Calculations on CeCu2Si2 in I4/mmm, no. 139 with PBE+D3 yield a cell length a of 4.025 angstrom and a lattice parameter c of 9.710 angstrom. When it is measured, a = 4.103, c = 9.926 Å (ThCr2Si2 type, polycrystal, cast sample, <200 ppm Fe, X-ray Guinier powder). Calculations on wurtzite MgTe with PBE yield a calculated minimum direct band gap of 2.37 eV. As measured, it has a band gap of 3.49 eV (β, wurtzite, direct).